Computed values

Al [#225], suspended (111)-oriented film, 0.92 nm in thickness,, 4 ML thick
functional: RPBE on rescaled r2SCAN geometries
remark: not checked against measurements
energy per atom relative to the bulk crystal at 0 K: 0.173 eV/atom
effective surface energy γ_eff at 0 K (excess energy per nominal area): 0.77 J/m^2

the reaction cyclo[C(CH2CH3)CH2CH2CH2CH2]* → cyclo[C(CH2CH3)CH2CH2CH2CH]* + H* on Ir(211)
functional: harmonic transition-state theory on optB88-vdW//rev-vdW-DF2
remark: the same calculation in rev-vdW-DF2 missed its lab check on barriers
log₁₀ of the forward rate constant kf (s⁻¹) at 200 °C: 12.9
log₁₀ of the forward rate constant kf (s⁻¹) at 300 °C: 12.9
log₁₀ of the forward rate constant kf (s⁻¹) at 400 °C: 12.9
300 °C reverse rate constant per site at unit coverages, log10(k/s⁻¹): 3.9

amorphous In-Zn oxide (In:Zn = 1:2), O atom (bonded to 1 In and 3 Zn; 2.74 Å from the defect) at an O vacancy (charge +2; the missing O was bonded to 2 In and 2 Zn; nearest metals In at 2.2 Å, Zn at 2.3 Å, Zn at 2.4 Å, In at 2.6 Å and Zn at 3.4 Å)
functional: HSE06 on r2SCAN geometries
remark: such values missed their lab check; a learned potential made the glass; includes a lasting rearrangement of the glass
C_Q(¹⁷O): -2.96 MHz

non-crystalline InGaZnO4, Zn atom (bonded to 4 O; 3.68 Å from the defect) at interstitial H (charge -1; as H on metal; nearest metals Zn at 1.7 Å, Zn at 1.7 Å, Zn at 2.6 Å, Zn at 2.8 Å and Zn at 3.3 Å)
functional: r2SCAN meta-GGA
remark: not checked against measurements; a learned potential made the glass; usually not the lowest form at this charge; includes a lasting rearrangement of the glass; without the cell's charged background, about 0.2 eV higher per unit of positive charge; with the core hole its sign may differ
ΔEB(Zn 1s, initial state) with respect to the pristine-film Zn average: -0.19 eV
initial-state Zn 1s core-level shift (CLS) from the same atom's binding energy in the pristine structure: 0.14 eV

the reaction Si3H8* → SiH3SiHSiH3* + H* on Si-terminated MnP-type RhSi(011) (axes b < a < c)
functional: harmonic transition-state theory on rev-vdW-DF2
remark: this method missed its lab check on barriers; it probably has a faster way to split
log₁₀ of the forward rate constant kf (s⁻¹) at 200 °C: 5.7
log₁₀ of the forward rate constant kf (s⁻¹) at 300 °C: 7.4
log₁₀ of the forward rate constant kf (s⁻¹) at 400 °C: 8.6
reactive sticking coefficient at 300 °C (log10): -1.8

amorphous SiO2 with 4.1 OH/nm², band of the symmetric C-H stretch of CH3 bonded to C (one mode per cell) at the reacting site after the step O-H* + Si(nPr)Cl3 → O-Si(nPr)Cl2* + HCl, slab model with a cell area of 1.5 nm²
functional: DFT (PBEsol)
remark: such values missed their lab check in r2SCAN+rVV10; one small patch, and a learned potential made the glass; the product may have lower forms
ν̃_harm: 2946 1/cm

amorphous oxide with a metal composition of In:Ga:Zn = 2:3:1, O atom (bonded to 1 In, 1 Ga and 1 Zn at 1.84 to 2.22 Å), defect-free, melt-quenched sample 1
functional: LAK on r2SCAN geometries
remark: such values missed their lab check; a learned potential made the glass
C_Q(¹⁷O): 4.75 MHz

interstitial H near the interface of SiO2 on the polar faces of 4H-SiC (model 3), 5.0 Å into the 4H-SiC from interface 1, the Si face, (0001), of 4H-SiC against SiO2, bonded to 1 C + 1 Si at charge +1, bonded to 4 Si at charge -1
functional: HSE06 hybrid DFT
remark: one site in one model; its depth differs with its charge; this method missed its lab check
effective electron correlation energy, U_eff, of the defect in charge state 0: -1.40 eV

gas-phase dissociation Ga(MeCp)⁺ → Ga + MeCp⁺
functional: ωB97M-V//ωB97X-D3(BJ)
remark: not checked against measurements; a ground state's spin is unsure
ΔE of dissociation at 0 K: 3.66 eV

unmodified molybdenum (110), ordered monolayer of the alkyne C6H10 (R-C≡CH → RCC* + ½ H2, R = butyl), 1-molecule cell, 4.77 molecules/nm²
functional: optB88-vdW on rev-vdW-DF2 geometries
remark: not checked against measurements; noisy by about 0.05 eV
WF of the uncoated surface: 4.84 eV

C2H4 on Si0.5Ge0.5(100)-(2×1):Cl, one Cl on every dimer atom, 0.82 intact molecules per nm²
functional: r2SCAN+rVV10
remark: one random arrangement of the alloy; at best metastable, as a reacted form is lower in r2SCAN+rVV10
total Bader charge summed over the adsorbate atoms, net of nuclear charge: 0.00 e
vacuum level shift upon adsorption: -0.04 eV

amorphous HfO2 with 6.7 OH/nm², reaction [C4H9O3P]H* + Hf(OtBu)4 → [C4H9O3P]Hf(OtBu)3* + tBuOH (Hf(OtBu)4 = tetrakis(tert-butoxo)hafnium) at a full inhibitor layer of butylphosphonic acid (bound by BuPO3H2 + OH* → PC4H10O3* + H2O; 3.3 per nm²), less one molecule per cell,, 1.19 nm² periodic slab model
functional: r2SCAN+rVV10
remark: not checked against measurements; crowded by its periodic images; one patch of a glass that a learned potential made
activation energy from the adsorbed state: 0.79 eV

reaction [RhCl4(H2O)2]⁻ + Cl⁻ ⇌ [RhCl5(H2O)]²⁻ + H2O in aqueous solution
functional: r2SCAN-D4/SMD//B3LYP-D4 with 12 explicit outer waters
remark: the same calculation in ωB97M-V/SMD missed its lab check; the method's mean absolute error on like measurements is 1.9 log units
log10 K_assoc at T = 25 °C: -1.9

amorphous Ga2O3, O atom (neighbours Ga at 1.85 Å (which has 5 O), Ga at 1.87 Å (4 O), Ga at 1.92 Å (5 O)), defect-free, quenched sample 3
functional: LAK ΔSCF on r2SCAN geometries
remark: not checked against measurements; a learned potential made the glass
O 1s XPS binding energy shift vs. the mean over O atoms in the defect-free film: -0.24 eV

gaseous Ga(allyl)2, name: bis(allyl)gallium
functional: ωB97X-D3(BJ)
shortest centre–ligand Ga–C bond distance: 2.026 Å
longest Ga–C distance from the central atom to a ligand: 3.510 Å
allyl-Ga-allyl angle: 101 degrees

WSi2 [#139], Ni diffusing interstitially
functional: RPBE on r2SCAN geometries
remark: not checked against measurements; may not be converged with the cell's size; a lower path may be missing
formation energy of the highest transition state for Ni migration, referenced to bulk Ni: 5.43 eV